| Compound | Symmetry | System | Functional | Remark | Result |
|---|---|---|---|---|---|
| RaS4Sr3 | Cmmm | neutral vacant Sr site (site 1 of 2), 32 atoms per supercell, pure elements as reference | HSE | doubtful: it includes the strain energy of another functional's geometry | formation energy E_f 8.46 eV |
| CoGa10NiSc2 | P4/mmm | neutral vacant Sc site, 28 atoms per supercell, pure elements as reference | HSE | doubtful: it includes the strain energy of another functional's geometry | formation energy E_f 2.46 eV |
| Mn2NiPd | P4/mmm | - | DFT-LDA | - | average DOS within approximately ±0.4 eV of the Fermi level 0.821 states/eV per atom; degree of spin polarisation around EF -27.98 %; maximum local spin moment 3.442 μ_B; magnetocrystalline anisotropy K per atom (K > 0 for an easy axis) -0.006 meV per atom; K_MCA (> 0 for an easy axis) -0.072 MJ/m³; orbital magnetic moment of the most magnetic element 0.025 μ_B |
| (110)-oriented NbSnTiV surface | F-43m | film thickness 9.1 Å | GGA-PBEsol | - | calculated band gap 0.00 eV |
| Au3Ag4In2 | C2/m | - | OFR2 | - | average DOS within approximately ±0.2 eV of the Fermi level 0.303 states/eV per atom |
| Mo2S3Te | P-3m1 | neutral Te vacancy, 36-atom cell | r2SCAN+D3(BJ) | - | mean radial displacement of the defect's first coordination shell (positive outward) -0.058 Å; largest displacement magnitude among host-lattice atoms 0.063 Å |
| Ge2Ru4SiTi | Pmmm | - | r²SCAN | - | ΘD (elastic) 441.7 K |
| (010)-oriented indium bismuthide surface | Pmmn | film thickness 11.3 Å | HSE | - | calculated band gap 0.00 eV |
| (10-10)-oriented Mo3Ta4W2 surface | P-3m1 | film thickness 7.8 Å | HSE | - | vacuum work function 4.04 eV |
| BeHgZnS3 | Imm2 | P substituting for S (next to 2 Be), 1 in 15 | BEEF-vdW | - | net spin magnetization integrated over the cell 0.999 μ_B; maximum local spin moment 0.200 μ_B |
| CsKC2 | Pnma | (010) surface, 11.7 Å film | GGA-PBEsol | doubtful: the cell isn't fully relaxed | conduction band minimum below the vacuum level 0.80 eV |
| Cu2IrMg4 | - | (0001)-oriented slab, ≈14-Å-thick layer with the outermost Mg substituted by In, indices in the ordered crystal's lattice basis | HSE | - | average DOS within approximately ±0.2 eV of the Fermi level 0.362 states/eV per atom |
| Cl2CoO8 | - | substitutional Se impurity at the Cl site in a sheet, substituted fraction x = 1/6 | r²SCAN | - | a-axis lattice constant 4.821 Å; thickness between the outermost atoms 6.551 Å; mean distance between the dopant and its 4 nearest neighbours 1.655 Å; relative change in area per atom 0.845 % |
| (11-20)-oriented AsCNbTi surface | P-3m1 | film thickness 6.5 Å | GGA-PBEsol | - | γ_surf 2.50 J/m² |
| (010)-oriented AuNiZn3 surface | P21/m | film thickness 5.5 Å | GGA-PBEsol | - | γ_surf 1.47 J/m² |
| CaIn2Ir4Sn4 | I-42m | - | SevenNet-l3i5 (machine-learned potential) | - | C44 32.62 GPa; Poisson's ratio (Hill) 0.366; vL (polycrystal) 3.710 km s⁻¹; shear sound speed (polycrystalline) 1.707 km s⁻¹; ΘD (elastic) 203.5 K |
| PS3Zn | - | ultrathin sheet | HSE | - | conduction band minimum below the vacuum level 2.98 eV |
| Rh3Sn4 | - | (100)-oriented slab, about 12 Å thick, with copper in place of the outermost rhodium | HISS | - | calculated band gap 0.00 eV |
| HfS2Se2V | C2/m | - | HSE06+D3(BJ) | doubtful: the cells may be in different spin or electronic states, so their differences needn't come from the stated change | magnetic moment per atom 0.18 Bohr magnetons per atom |
| ordered Mg1.5Cd0.5TaPd9 | I4mm | - | GGA-PBEsol | - | average volume per atom 15.0 Å3/atom |
| BMgO3Rb | P213 | neutral B self-interstitial, supercell of 24 atoms | r²SCAN | - | largest displacement magnitude among host-lattice atoms 1.779 Å |
| MgLa2Si2 | P4/mbm | Ca substituting for La, 1 in 12 | GGA-PBEsol | - | average DOS within approximately ±0.4 eV of the Fermi level 0.484 states/eV per atom |
| Ge2P2Sr | R-3m | substitutional S impurity at the P site, substituted fraction x = 1/14 | r2SCAN+rVV10 | - | substitution energy -0.37 eV |
| red lead | Pbam | substitutional Na impurity at the Pb site (site 1 of 2), substituted fraction x = 1/12 | r²SCAN | - | a-axis lattice constant 6.654 Å; lattice constant b 10.06 Å; lattice parameter c 3.476 Å; mean distance between the dopant and its 6 nearest neighbours 2.400 Å; ΔV/V (per-atom volumes) -2.486 % |
| BaMoO3 | P63/mmc | neutral Ba vacancy (site 1 of 2), 40-atom cell | HSE | - | average DOS within approximately ±0.4 eV of the Fermi level 0.308 states/eV per atom |
| SnGe4Se3Te2 | P1 | neutral Ge-on-Te antisite (3-fold site), 30-atom cell | HSE | - | calculated max. energy gap near EF 0.393 eV; calculated HOMO-LUMO gap 0.000 eV |
| (010)-oriented C3Nb2Zr surface | Immm | film thickness 9.0 Å | GGA-PBEsol | - | γ_surf 1.63 J/m² |
| BMg2 | C2/m | substitutional S impurity at the B site, substituted fraction x = 1/18 | r2SCAN-L | doubtful: it includes the strain energy of another functional's geometry | substitution energy 1.00 eV |
| (100)-oriented Ba3Ge2In2 surface | Immm | film thickness 6.7 Å | HSE | - | average DOS within approximately ±0.2 eV of the Fermi level 0.516 states/eV per atom |
| Ga2Rh2Sr | I4/mmm | neutral vacant Ga site, 25 atoms per supercell, pure elements as reference | r²SCAN | - | formation energy E_f 2.93 eV |
| (100)-oriented Rb2Se4Sn2Sr surface | C2/m | film thickness 7.9 Å | HSE | - | mean NN distance 2.956 Å; z_max − z_min of the slab's atomic positions 6.423 Å; shortest interatomic distance 2.715 Å |
| In2N3Sc | Immm | - | GGA-PBEsol | - | frequency of the lowest Γ-point optical mode (negative values denote imaginary frequencies) 130.1 cm⁻¹ |